Calculated properties

Task: estimate the DFT (LDA) result for Na2Au2TeSe (space group P4mm).
Answer: lowest optical phonon at the zone centre (negative if imaginary) -66.83 cm⁻¹

Task: estimate the SevenNet-0 (machine-learned potential) result for WMoRuO$_9$ (space group P4mm).
Answer: lowest optical phonon at the zone centre (negative if imaginary) -191.9 cm⁻¹

Q: What does PET-OMat-S (machine-learned potential) give for Fe$_4$WTeO$_{12}$ (space group Cmmm)?
A: The lowest optical phonon at the zone centre (negative if imaginary) is 57.94 cm⁻¹.

Q: What does MACE-MPA-0 (machine-learned potential) give for TaW3C2N2 (space group Pmm2)?
A: The lowest optical phonon at the zone centre (negative if imaginary) is 92.21 cm⁻¹.

Q: What does DFT-PBE give for CaF2 (space group Fm-3m) (+1% uniaxial strain along [001], other dimensions held)?
A: The lowest optical phonon at the zone centre (negative if imaginary) is 227.1 cm⁻¹.

Task: estimate the PET-OMAD-S (machine-learned potential) result for HfZrCN (space group P3m1).
Answer: lowest optical phonon at the zone centre (negative if imaginary) 113.3 cm⁻¹

Task: estimate the DFT-PBE result for zinc-blende BP (under uniaxial strain of -3% in the [110] direction, other dimensions fixed).
Answer: lowest optical phonon at the zone centre (negative if imaginary) 808.5 cm⁻¹

Q: What does SevenNet-l3i5 (machine-learned potential) give for PbFCl-type BaFCl?
A: The lowest optical phonon at the zone centre (negative if imaginary) is 72.99 cm⁻¹.

Task: estimate the PET-OMat-S (machine-learned potential) result for Hf$_2$V (space group P$\bar{3}$m1).
Answer: lowest optical phonon at the zone centre (negative if imaginary) 38.87 cm⁻¹

Q: What does DFT-PBEsol give for TaRhCo2 (space group P4/mmm) (+1.5% biaxial strain in the (100) plane, other dimensions held)?
A: The lowest optical phonon at the zone centre (negative if imaginary) is 127.0 cm⁻¹.

Q: What does SevenNet-l3i5 (machine-learned potential) give for LiAg2AsO4 (space group I-42m)?
A: The lowest optical phonon at the zone centre (negative if imaginary) is 56.48 cm⁻¹.

Q: What does DFT (r2SCAN) give for half-Heusler ZrPdSn?
A: The lowest optical phonon at the zone centre (negative if imaginary) is 173.3 cm⁻¹.